Calculated properties

| Crystal | Space group | System | Functional | Volume [Å^3/atom] |
|---|---|---|---|---|
| In2Al4As3P3 | P3m1 | +1.5% biaxial strain in the (0001) plane | r²SCAN | 24 |
| PtN₂O₂ | R3̄m | - | vdW-DF3-opt2 | 14 |